| crystal | method | remark | E(substitutional F) − E(most stable F state there) [eV] | relative energy of the substitutional F–vacancy pair on Ru sites, referenced to the most stable F state there [eV] | energy of F in the interstitial position above its ground-state configuration there [eV] |
|---|---|---|---|---|---|
| F diffusion along the Σ7 (21-30)[0001] symmetric tilt grain boundary in hcp Ru | DFT (PBEsol) | the same calculation in r2SCAN missed its lab check | 0.00 | 0.60 | 0.08 |